Computed values

Compound, Symmetry, System, Method, Result
InAlSe3, R-3, -, GGA-PBEsol, density 5.525 g cm⁻³; mean NN distance 2.565 Å; cell parameter a 6.624 Å; c-axis lattice parameter 17.97 Å; average distance from the Se site to its 4 nearest neighbors 2.661 Å
NiAg, "Cmmm, no. 65", -, GGA-PBEsol, density 10.11 g cm⁻³; mean NN distance 2.600 Å; cell parameter a 2.806 Å; b-axis lattice constant 4.453 Å; c-axis lattice parameter 4.378 Å; average distance from the Ni site to its 10 nearest neighbors 2.654 Å
CdHg2S3, "C2, no. 5", -, GGA-PBEsol, density 7.311 g cm⁻³; cell parameter a 6.949 Å; c-axis lattice parameter 9.487 Å; average first-shell bond length around the S site 2.612 Å
NaAuCl2, P4/mmm, -, r²SCAN, density 5.632 g cm⁻³; mean NN distance 2.754 Å; cell parameter a 3.946 Å; c-axis lattice parameter 5.508 Å; average distance from the Au site to its 6 nearest neighbors 2.778 Å
KMnH3, Pm-3m, spins alternating (110) planes, GGA-PBEsol, density 2.757 g cm⁻³; mean NN distance 2.093 Å
SnHf3O8, P3m1, -, GGA-PBEsol, density 3.665 g cm⁻³; mean NN distance 1.928 Å; cell parameter a 6.306 Å; c-axis lattice parameter 10.29 Å; average distance from the Hf site to its 4 nearest neighbors 1.930 Å
Nb3Mo3C2N4, "P-3m1, no. 164", -, r²SCAN, density 8.361 g cm⁻³; mean NN distance 2.206 Å; cell parameter a 2.944 Å; c-axis lattice parameter 17.11 Å; average distance from the Nb site to its 6 nearest neighbors 2.243 Å
SnSeTe, "P6_3mc, no. 186", -, rev-vdW-DF2, density 6.384 g cm⁻³; mean NN distance 2.953 Å; cell parameter a 4.028 Å; c-axis lattice parameter 12.04 Å; average distance from the Sn site to its 6 nearest neighbors 2.976 Å